Compound  Symmetry  System  Method  Remark  ⁹¹Zr isotropic hyperfine coupling constant [MHz]
tetragonal ZrSiO₄ (zirconium silicate)  I4₁/amd, #141  V_O-V_O complex, charge +1, spin 1/2, about C2v symmetry, nucleus: Zr with 6 O at 2.11 to 2.23 Å, 2.95 Å from the atom with the most spin  r2SCAN on HSE06 geometries  hardly checked against measurements for such a metal; much of the isotropic part may be the PAW potential's error; the isotropic part is numerically unsure by about 3 MHz; the orbital term is left out, and may be large; the isotropic part lacks core polarization; in a test radical the isotropic part was over 25% off the all-electron value  34.1
HfZrO4  Pc  C on O's site next to Mg on Hf's site, polar orthorhombic phase, Hf and Zr in alternate (001) planes, charge -1, spin 1/2, on the O site with 2 Hf and 1 Zr at a mean 2.11 Å, about C1 symmetry, nucleus: Zr with 6 O at 2.06 to 2.44 Å and 1 C at 2.31 Å, 2.31 Å from the atom with the most spin  DD-PBE0 on HSE06 geometries  the isotropic part is numerically unsure by about 3 MHz; the isotropic part lacks core polarization  -47.6